Computed values

compound, space group, system, functional, remark, result
binding of CH2N5⁻ to [Cd(CH2N5)(H2O)5]⁺ in water to form [Cd(CH2N5)2(H2O)4] and H2O, -, "ligand, in any protonation state: 5-aminotetrazolate", PBE0-D3(BJ)/SMD//B3LYP-D4 with 12 explicit outer waters, the same calculation in ωB97M-V/SMD missed its lab check; the method's mean absolute error on like measurements is 3.3 log units, log K for binding at 25 °C 0.9
"aqueous cleavage of the Zn-O bond of Zn(OH)(H2O)2-OSn(OH)3 (a cluster model of an oxide of In, Ga, Zn or Sn, such as IGZO or ITO) by water", -, "pure-water hydrolysis, 3 explicit water molecules added", PBE0-D3(BJ)/SMD//B3LYP-D4, "this method missed its lab check; the change with temperature is unreliable; the metal has fewer neighbors than in many solids, so may react far more easily than its film; the metal may hold too few waters; ωB97M-V's barriers on metals are below measured ones; forms with a further bridge, which can be much lower, were left out", per-bond log10 TST rate (rate in s⁻¹) in water alone at T = 80 °C 7.6; per-bond log10 TST rate (rate in s⁻¹) in water alone at T = 160 °C 8.7
α-cristobalite SiO2(101) with 4.9 single silanols per nm², -, "N atom (in C8H23N4Ta; bonded to 2 C and Ta; accepting an H bond from O; one of 3 alike) of the adsorbed product of the step O-Ta(NMe2)4* + H → O-Ta(NMe2)3(NMeCH2)* + H2 (earlier: Ta(NMe2)5 binds at O-H and loses NMe2 as HNMe2), coverage 0.61 per nm²", r²SCAN ΔSCF on r²SCAN+rVV10 geometries, not checked against measurements; the product may have lower forms, "ΔBE(N 1s) referenced to N with 2 C neighbors and one Ta neighbor in gaseous Ta(NMe2)5, 5-atom average 0.63 eV; initial-state term of the N 1s BE shift, ref. N bonded to 2 C and Ta in gaseous Ta(NMe2)5 (average of 5 such atoms) 1.16 eV; screening part of the nitrogen 1s chemical shift, ref. N bound to 2 C and Ta in gaseous PDMAT, averaged over 5 such atoms -0.53 eV"
"Ge(100)-(2×1), SH + H on every dimer, non-alternating (all SH on the same side of the dimer row)", -, "reaction S-H* + TiCl4 → S-TiCl3* + HCl (first ligand exchange), slab model with a 1.28 nm² lateral cell", HSE06-D3(BJ)//r²SCAN+rVV10 with a ωB97M-V cluster correction, not checked against measurements, "ΔE_ads before reaction (negative if bound) -0.60 eV; energy of reaction between isolated reactants and isolated products 0.17 eV; reaction energy to the adsorbed product state, referenced to the separated reactants, before desorption 0.17 eV; E_des of the gaseous product 0.00 eV"
β-silicon nitride, -, "vanadium-on-silicon substitution, charge state +1, free-carrier scattering neglected, defect concentration 1 × 10²⁰ cm⁻³, directionally averaged", PBEsol (partly with r²SCAN force constants) + T-matrix and Boltzmann transport, the same calculation in r2SCAN missed its lab check on dopants that give free carriers; the defect's scattering is probably a little low; this method makes the pure crystal's conductivity far too high, lattice thermal conductivity at 300 K with a boundary scattering length of 20 nm 18.4 W/m-K; lattice thermal conductivity at 300 K with a boundary scattering length of 100 nm 37.8 W/m-K; lattice thermal conductivity at 300 K with a boundary scattering length of 1000 nm 68.7 W/m-K
HfO2, Pca21, Fe on Hf's site, DFT-r2SCAN, this charge state isn't settled, Fe–O nearest-neighbour bond length for charge +1 1.77 angstrom; off-center displacement of Fe (charge state +1) 0.32 angstrom; Fe–O nearest-neighbour bond length for charge -2 2.05 angstrom; off-center displacement of Fe (charge state -2) 0.16 angstrom; Fe–O nearest-neighbour bond length for charge -3 2.01 angstrom; off-center displacement of Fe (charge state -3) 0.73 angstrom
otherwise hydrogen-covered (110) surface of silicon, -, "reaction Ge2H5* + H* → GeH2* + GeH4(g) (elimination from an adsorbed fragment; the group's GeH3 leaves with the other site's H, and its Ge atom bonds to that site) at two bonded surface atoms (Si-Ge2H5 and Si-H), simulation box cross-sectional area: 1.25 nm2", RPBE//r²SCAN+rVV10, not checked against measurements, "energy of reaction including desorption of the gaseous product 1.40 eV; energy of reaction to the adsorbed products, without desorption 1.48 eV; desorption energy E_des of the gaseous product -0.08 eV"
amorphous In-Ga-O with In:Ga = 1:1, -, "In atom (bonded to 4 O and 1 H; to 5 O without the defect; 2.10 Å from the defect) at an O vacancy holding one H (charge +1; as H on metal; the missing O was bonded to 3 In and 1 Ga; nearest metals In at 2.0 Å, In at 2.1 Å, Ga at 2.4 Å, In at 2.6 Å and In at 3.8 Å)", LAK on r²SCAN geometries, "such values missed their lab check, which had only other elements; a learned potential made the glass", C_Q(¹¹⁵In) -221 MHz